Computed values

According to r²SCAN+rVV10, the band of the antisymmetric Ge-H stretch of GeH3 bonded to Si (one mode per cell) at the reacting site after the step GeH4(g) → GeH3* + H* (at two bonded surface atoms (bare Si and bare Si)) on otherwise H-saturated Si(110) surface (in-plane cell area of 1.3 nm²) (remark: not checked against measurements; this method's intensities are noisy on Si and Ge, and weak ones by twofold or more; the product may have lower forms) has a per-cell infrared absorption intensity for light polarized normal to the surface of 0.0 km/mol.

According to r²SCAN+rVV10, the band of the wag of NH2 bonded to Mo (mixed with the Mo-N stretch of NH2 bonded to Mo; one mode per cell) at the reacting site after the step O-MoCl4* + NH3 → O-MoCl3(NH2)* + HCl (earlier: MoCl5 binds at O-H and loses Cl as HCl) on α-cristobalite SiO2(101) with 4.9 single silanols per nm² (1.6 nm² cell) (remark: not checked against measurements; the product may have lower forms; less sure, as it couples to atoms that were held) has a per-cell infrared absorption intensity for light polarized normal to the surface of 39 km/mol.